Simulation summary

At the r²SCAN+D4 level, the (11-20) facet of ordered InP0.6As0.4 (R-3m) (film thickness 5.8 Å) shows a density of states within about 0.2 eV of the Fermi energy of 0.482 states/eV per atom.

At the GGA-PBEsol level, a Rh dopant on a Ge site in pyrite-type GeN2 (sublattice concentration 1/16) (remark: doubtful: the moment doesn't fit the electron count, so bands are partly filled on this k-mesh) shows a calculated maximum bandgap in the neighbourhood of the Fermi energy of 2.152 eV and a calculated highest occupied to lowest unoccupied eigenvalue gap of 0.000 eV.

According to r²SCAN, the (0 1 0) facet of Fe2Co2Al7 (C2/m) (film thickness 11.1 Å) has a net spin moment of 0.54 μB/atom.

At the r²SCAN level, a B dopant on a C site in HfTaCN (P3m1) (sublattice concentration 1/9) shows a unit-cell parameter a of 3.119 angstrom, a c of 5.438 angstrom, an avg. dopant–NN distance (6 neighbors) of 2.249 angstrom and a change in average atomic volume of 0.632 %.

According to HSE12, FeCoPt3Ni4 (Cm) has a volume per atom of 13.3 A^3/atom.

According to HSE, the (1 0 0) facet of NbW2 (Cmmm) (film thickness 9.6 Å) has a density of states within about 0.2 eV of the Fermi energy of 0.683 states/eV per atom.

At the MVS level, a 2D sheet of silicon monoselenide (SiSe) (Cmc2_1) (number of layers: 3) shows a VBM depth below vacuum of 5.11 eV.

According to LDA, the (0 0 1) facet of Sc4BBi2 (I4/mmm) (film thickness 15.0 Å) has a density of states within about 0.2 eV of the Fermi energy of 0.756 states/eV per atom.

At the LDA level, the (1 0 0) facet of HfRuPtSi2 (I-4m2) (film thickness 5.9 Å) shows an E_vac − E_F of 4.95 eV.

According to GGA-PBEsol, the (10-10) facet of Pb3Sn3S2Se4 (P-3m1) (film thickness 7.3 Å) has a calculated electronic band gap of 0.68 eV.

According to OFR2, cubic BaNbO3 has a density of states within about 0.4 eV of the Fermi energy of 0.254 states/eV per atom.

At the LDA level, an Y dopant on a Sr site (next to 10 Ca and 2 Sr) in ordered Sr0.375Ca0.625 (Cmmm) (dopant: Y, 16.7%) shows a density of states within about 0.4 eV of the Fermi energy of 1.454 states/eV per atom.

According to HSE, the (110) surface of Pt4Au (I4/m) (13.3 Å film) has an E_vac − E_F of 5.31 eV.

According to HSE12, the (100) surface of NdSF (P4/nmm) (5.8 Å film) has a net spin moment of 1.00 μB/atom.

At the HSE level, a Re dopant on a Mn site in Mn2Fe4PdNi5 (P2/m) (sublattice concentration 1/4) shows a density of states within about 0.4 eV of the Fermi energy of 0.390 states/eV per atom, a spin polarisation of the electronic states near the Fermi level of -14.93 %, a total magnetic moment per cell of 41.73 μB and a highest spin moment of any atom of 3.920 μB.

At the HSE level, Ca2Sc3InO8 (Cm) shows a mean Sc–neighbor distance (6 nearest neighbors) of 2.135 angstrom and a mean In–neighbor distance (6 nearest neighbors) of 2.192 angstrom.

At the HSEsol level, the (111) surface of Sc6Ga2N (Fm-3m) (15.0 Å film) shows an E_vac − E_F of 3.89 eV.

At the vdW-DF3-opt2 level, the (010) surface of ZrTiTe3 (P21/m) (5.7 Å film) (remark: doubtful: it includes the strain energy of another functional's geometry) shows a surface energy σ of 0.78 J/m².

At the GAM level, the (1 1 0) facet of MgTiAuAg (F-43m) (film thickness 11.4 Å) shows a density of states within about 0.2 eV of the Fermi energy of 0.821 states/eV per atom.

At the r²SCAN level, neutral In on the Cr site in InCrFBr2 (P4/mmm) (supercell of 30 atoms) shows an avg. 1NN radial relaxation around the defect (+ outward, − inward) of 0.289 angstrom and a max. displacement of host atoms of 0.289 angstrom.

At the SevenNet-0 (machine-learned potential) level, Tl6Cd2BiSb (Pm) (remark: doubtful: it relaxed to a cell whose proportions differ from the given one's by over 8%) shows a ΔH_f of 0.01 eV atom⁻¹.

According to HSE, Ba2MgAu (R3m) has a calculated electronic band gap of 0.00 eV.

At the GGA-PBEsol level, a Zn dopant on a Li site (3-fold site) in Li2TiTeO6 (R3) (sublattice concentration 1/8) shows a substitution energy of 2.00 eV.

According to HSE, Sn3BiTe4 (R-3m) has a density of states within about 0.2 eV of the Fermi energy of 0.503 states/eV per atom.

At the r²SCAN level, a La dopant on a Th site in Th2Al2C3 (Pnnm) (sublattice concentration 1/8) shows a substitution energy of 0.92 eV.

According to SCAN, a neutral Ge-on-Ga antisite in Ca5GaGe2 (I4/mcm) (32-atom cell, from the pure elements) (remark: doubtful: it includes the strain energy of another functional's geometry) has an E_f of -0.80 eV.

According to LDA, the (0 1 0) facet of MnRh6Al5 (Cmmm) (film thickness 18.9 Å) has a net spin moment of 0.36 μB/atom.

According to r²SCAN, Ta15GeCo8 (Imm2) has a unit-cell parameter a of 8.582 angstrom, a b-axis length of 9.907 angstrom and a c of 8.575 angstrom.

At the GGA-PBEsol level, a Zn dopant on a Fe site in HfTaFe4 (F-43m) (sublattice concentration 1/16) (remark: doubtful) shows a total magnetic moment per cell of 20.14 μB.

According to r²SCAN, TiMoCN (P3) has a unit-cell parameter a of 5.135 angstrom and a c of 5.694 angstrom.

According to GGA-PBEsol, Al2BP2As (P3m1) has a bulk modulus K of 94 GPa.

At the r²SCAN level, Li4CuCl5 (R3m) shows a unit-cell parameter a of 3.849 angstrom and a c of 47.02 angstrom.